{"formula": "bixbyite In2O3", "sg": "Ia-3", "case": "S on O's site, charge 0, atom: O with 4 In at 2.11 to 2.25 Å, 4.3 Å from the defect", "xc": "HSE06 ΔSCF on r2SCAN geometries", "remark": "such values missed their lab check", "O 1s XPS chemical shift relative to the defect-free host [eV]": 0.26}
{"formula": "transition state in the aqueous cleavage of the Si-C bond of Si(OH)2F-CH3 (a cluster model of a low-k organosilicate) by water", "case": "3 further explicit waters, in pure water, direct path with no adduct; at this point: Si-O forms, Si-C breaks and 3 H transfers", "xc": "ωB97M-V/SMD//B3LYP-D4", "Si-C Wiberg bond order (bond to the leaving group)": 0.43, "intrinsic atomic orbital partial charge on the central silicon atom [e]": 1.89, "leaving-carbon IAO charge [e]": -0.89, "Wiberg bond order (WBO) of the forming silicon–oxygen bond": 0.59}
{"formula": "surface reaction AlHCl_ads → AlH_ads + Cl_ads on single-crystal Ir(111)", "xc": "harmonic transition-state theory on RPBE//rev-vdW-DF2", "remark": "the barrier may be far too high, as the path may not begin at the reactant's lowest pose", "lg(k_rev/s⁻¹) at 300 °C, site-normalised, unit coverages": 11.3}
{"formula": "gas-phase DEA channel TeH(CF3) + e⁻ → TeH + CF3⁻", "xc": "ωB97M-V//ωB97X-D3(BJ)", "remark": "not checked against measurements", "0 K thermochemical limit for the reaction [eV]": 0.35}
{"formula": "monoclinic HfO2", "sg": "P2_1/c, #14", "case": "N interstitial, charge 0, spin 1/2, about C1 symmetry, nucleus: Hf with 7 O at 2.07 to 2.30 Å and 1 N at 2.21 Å, 2.21 Å from the atom with the most spin", "xc": "r2SCAN on HSE06 geometries", "net unpaired spin inside the atomic Voronoi polyhedron [electrons]": -0.008}
{"formula": "ZnO", "case": "Sn substituting for Zn, charge +1, spin 1/2, about C3v symmetry, nucleus: O with 4 Zn at 1.97 to 2.02 Å, 3.17 Å from the atom with the most spin", "xc": "DD-PBE0 on HSE06 geometries", "remark": "probably depends on the cell's size", "¹⁷O hyperfine coupling (Axx + Ayy + Azz)/3 [MHz]": -30.9, "b(¹⁷O) in A∥ = a + 2b [MHz]": -1.53, "¹⁷O quadrupole coupling constant [MHz]": 0.28, "net unpaired spin inside the atomic Voronoi polyhedron [electrons]": 0.016}
{"formula": "gaseous CoH(CH2CHCH2)(SiH3)(CO)2", "xc": "ωB97X-D3(BJ)", "electric dipole magnitude [D]": 2.62}
{"formula": "gas-phase dissociative electron attachment e⁻ + InMe2(NC4H8) → InMe(NC4H8) + CH3⁻", "case": "ligand: pyrrolidino", "xc": "r2SCAN-D4//ωB97X-D3(BJ)", "remark": "not checked against measurements", "0 K thermochemical limit for the reaction [eV]": 2.57}
{"formula": "methylated amorphous SiO2 with 2.8 Si-CH3/nm² and 1.4 OH/nm² (model of SiOCH)", "case": "reaction O-H* + Ru(EtCp)2 → O-Ru(EtCp)* + EtCpH (Ru(EtCp)2 = bis(ethylcyclopentadienyl)ruthenium) at a full inhibitor layer of 1,3-dimethylimidazol-2-ylidene (bound by IMe + H* → C5H9N2*; 0.7 per nm²), 1.45 nm² cell, gas at 10 Pa", "xc": "transition-state theory on ωB97M-V//r2SCAN+rVV10", "remark": "not checked against measurements; one patch of a glass that a learned potential made; the slab may have a lower form; with estimated vibrations", "Arrhenius activation energy of the surface reaction starting from the adsorbed state at 250 °C [eV]": 2.49, "log10 k_fwd (k_fwd in s⁻¹, adsorbed reactant) at 250 °C": -10.8, "base-10 logarithm of the reverse rate coefficient in s⁻¹ at 250 °C": 5.6, "Ea,des of the gaseous product at 250 °C (Arrhenius) [eV]": 1.41, "log10 of the desorption rate constant of the gaseous product in s⁻¹ at 250 °C": 5.6, "log10 of the reactive sticking probability at 250 °C": -21.0}
{"formula": "monoclinic P21/c HfO2 with 3.12% cation-site Ca doping and 1.56% of O sites vacant for charge compensation", "case": "clamped to the polar phase's (001) plane at -3% biaxial strain, in its own lowest orientation, one quasi-random Hf31CaO63 cell", "xc": "LDA", "remark": "not checked against measurements", "energy difference from the polar Pca2_1 film, E − E_film(Pca2_1) [meV per formula unit]": -29.8}
{"formula": "AlCo", "sg": "Pm-3m, #221", "case": "unsupported (110) film with a thickness of 4.99 nm, made, 25 atomic layers, 300 K, current along [1-10]", "xc": "PBEsol", "remark": "not checked against measurements", "ballistic conductance per unit width G/W [G₀/nm]": 24.5, "area-normalized ballistic conductance [×10¹⁵ S/m²]": 0.380, "Sharvin conductance per unit area relative to the bulk value": 0.871, "ratio of electrical conductivity to that of the bulk for a common constant relaxation time": 0.741}
{"formula": "B solute at the fcc Rh Σ7 (321)[-111] STGB", "case": "interstitial, 1.23 solute atoms per nm²", "xc": "r2SCAN + Landauer transport", "remark": "this method missed its lab check on pure metals' clean boundaries; may not be converged", "solute contribution to the specific grain boundary resistance [fΩ m²]": -0.008, "specific resistance [fΩ m²]": 0.495, "mean electron reflection probability [%]": 53.4, "Landauer–Büttiker conductance per unit area [×10¹⁵ S/m²]": 1.077}
{"formula": "amorphous In-Ga-Zn oxide (In:Ga:Zn = 1:2:1)", "case": "Ga atom (neighbours O at 1.80, 1.86 and 1.92 Å; nearest metal Ga at 2.78 Å; 2.54 Å from the defect) with the most spin in its sphere at an O vacancy holding one H (charge 0; as H on metal; the missing O was bonded to 1 In, 1 Ga and 1 Zn; nearest metals In at 2.0 Å, Zn at 2.1 Å, Ga at 2.5 Å, Ga at 3.2 Å and Zn at 3.5 Å)", "xc": "r2SCAN", "remark": "a learned potential made the glass; this form is never the stable one in HSE06", "s-projected atomic spin population (PAW sphere) [electrons]": 0.070, "p component of the local spin magnetization in the PAW sphere [electrons]": 0.101, "d spin density integrated over the atom's PAW sphere [electrons]": 0.017}
{"formula": "a-Ga-Zn-O (cation ratio Ga:Zn = 1:5)", "case": "Zn atom (bonded to 4 O; 2.99 Å from the defect) at interstitial H (charge +1; as a hydroxyl; nearest metals Zn at 2.6 Å, Zn at 2.7 Å, Zn at 2.8 Å, Zn at 3.0 Å and Zn at 3.0 Å)", "xc": "r2SCAN", "remark": "not checked against measurements; a learned potential made the glass; includes a lasting rearrangement of the glass; without the cell's charged background, about 0.2 eV higher per unit of positive charge; with the core hole its sign may differ", "ΔEB(Zn 1s, initial state) with respect to the pristine-film Zn average [eV]": -0.17, "Zn 1s BE shift (initial state only, same atom, defective minus pristine) [eV]": -0.06}
{"formula": "zinc blende Si0.5Ge0.5", "case": "native Si interstitial, an ordered alloy, net spin 1 μB at charge +1 and 0 μB at charge 0", "xc": "HISS", "remark": "one charge is never the lowest (negative U); one vibration describes it poorly; such barriers missed their lab check, and real ones can be far lower", "activation barrier for capture of an electron at charge +1, Marcus model [eV]": 0.33, "classical activation energy for hole capture at charge 0, from the CC diagram [eV]": 0.00, "Marcus barrier height for hole trapping at the defect with charge 0 [eV]": 0.00}
{"formula": "the reaction CH3CCH* → CH3CC* + H* on Co(0001)", "xc": "optB88-vdW//rev-vdW-DF2", "remark": "not checked against measurements", "reaction energy relative to isolated adsorbed species, without coadsorbate interactions [eV]": 0.24}